DFT results

RuCoSi2 (ruthenium cobalt silicide) (space group P21) ((001)-plane biaxial strain: -3%) was studied in MACE-MPA-0 (machine-learned potential), where its E(ε) − E(0) equals 26.06 meV/atom and its direction-averaged in-plane stress σ_ip (positive for tension) equals -12.01 GPa.
Within PET-OMAD-S (machine-learned potential), a sheet of SnGeBi4Se8 (+1.2% biaxial strain in its plane) is found to have an E(ε) − E(0) of 1.414 meV/atom and an average in-plane stress (tensile positive) of 0.907 N/m.
InGaAs2 (space group Aem2) (-1% uniaxial strain along [001]) was studied in DFT (PBEsol), where its E(ε) − E(0) equals 0.437 meV/atom and its uniaxial stress (tension positive) equals -0.499 GPa.
ordered Sn0.5Ge0.5Se0.5Te0.5 (space group R3m) (+2% [0001] uniaxial strain) was studied in MACE-MPA-0 (machine-learned potential), where its E(ε) − E(0) equals 0.540 meV/atom and its uniaxial stress (tension positive) equals 0.308 GPa.
Within DFT (PBEsol), KNbO3 (space group Amm2) (-1.5% biaxial strain in the (100) plane) is found to have an E(ε) − E(0) of 5.669 meV/atom and a direction-averaged in-plane stress σ_ip (positive for tension) of -4.454 GPa.
LiZrNbAg intermetallic (space group Pmm2) ((100)-plane biaxial strain: -1%) was studied in DFT (PBE) (remark: doubtful), where its E(ε) − E(0) equals 1.717 meV/atom.
Within rigid-ion Morse (force field), Mg6ZnO7 (magnesium zinc oxide) (space group R-3m) (+1% [11-20] uniaxial strain) is found to have an E(ε) − E(0) of 0.748 meV/atom and a uniaxial stress (tension positive) of 2.515 GPa.
NaLiTaNbO6 (space group R3) (+1% biaxial strain in the (10-10) plane) was studied in PET-OMAD-S (machine-learned potential), where its E(ε) − E(0) equals 1.715 meV/atom and its direction-averaged in-plane stress σ_ip (positive for tension) equals 2.335 GPa.